rhombohedral LaIrZn2 in R3m, 193Ir Mössbauer parameters by r²SCAN => isomer shift against Ir metal (Ir) 1.14 mm/s